DFT results

Crystal & Space group & System & Theory & Remark & Result \\
\hline
silicon carbodiimide nitride & Aea2, no. 41 & point defect Na$_\text{i}$ & r2SCAN meta-GGA & this charge state isn't settled & Na–N nearest-neighbour bond length for charge -1 2.33 Å \\
amorphous 2:2:1 indium-gallium-zinc oxide & - & O atom (bonded to 1 In and 2 Ga; 2.87 Å from the defect) at interstitial H (charge -1; as a hydroxyl; nearest metals Zn at 2.4 Å, In at 2.7 Å, In at 2.8 Å, Ga at 2.9 Å and In at 3.1 Å) & LAK on r2SCAN geometries & such values missed their lab check; a learned potential made the glass; metals trap two of the electrons, and in HSE06 such forms are almost never as stable as charge +1; the sign means little, as η is near 1 & ¹⁷O NMR quadrupolar coupling parameter C_Q 4.64 MHz \\
wurtzite AlN alloyed with Mg and Si at 8.33% and 8.33% of the cation sites, respectively & - & (0001) layer biaxially strained by +1%, one quasi-random Al$_{40}$Mg$_4$Si$_4$N$_{48}$ structure, one polar domain & DFT-LDA & not checked against measurements & elastic stiffness C$_{11}$ 362 GPa; elastic stiffness C$_{12}$ 126 GPa; elastic stiffness C$_{13}$ 110 GPa; elastic stiffness C$_{33}$ 320 GPa; elastic stiffness C$_{44}$ 115 GPa \\
CH$_2$OH* → CH$_2$* + OH* on Al/Rh-terminated RhAl(110) & - & - & harmonic transition-state theory on optB88-vdW//rev-vdW-DF2 & the same calculation in rev-vdW-DF2 missed its lab check on barriers & log10 of the rate constant of the forward reaction in s⁻¹ at 200 °C 8.6; log10 of the rate constant of the forward reaction in s⁻¹ at 300 °C 9.5; log10 of the rate constant of the forward reaction in s⁻¹ at 400 °C 10.0; 300 °C reverse rate constant per site at unit coverages, log10(k/s⁻¹) 5.1 \\
MgO & Fm-3m & Cr on Mg's site & HSE06 hybrid DFT & this method missed its lab check on levels & emission FWHM at 300 K for hole capture in charge state 0 0.85 eV \\
gas-phase dissociation SiH2(iBu) → SiH2 + iBu & - & - & PBE0-D3(BJ)//ωB97X-D3(BJ) & not checked against measurements & bond dissociation energy (BDE) at 0 K 2.78 eV \\
electron-impact cracking of TiCl(NH$_3$) gas to Ti(NH$_3$)⁺ + Cl + 2e⁻ & - & - & r2SCAN-D4//ωB97X-D3(BJ) & not checked against measurements; a ground state's spin is unsure & 0 K thermochemical threshold energy 10.25 eV \\
*N$_2$H$_4$ → *NH$_2$NH + *H on Mo(110) predosed with chlorine to 8.9 atoms nm⁻² & - & supercell area of 1.12 nm² & harmonic transition-state theory on optB88-vdW//rev-vdW-DF2 & the same calculation in rev-vdW-DF2 missed its lab check on clean surfaces' barriers; the barrier may be too high, as the path starts above the reactants' lowest state; the layer rearranges into a higher form than its reference, and a lower one may exist & log10 of the reactive sticking coefficient at 300 °C, neglecting site blocking by the layer -10.1 \\